FeCl3 (space group Cm), species: Li by r²SCAN+rVV10 => energy given off on taking up solid Li 3.09 eV per Li atom, mass that the first step takes up as Li 4.3 %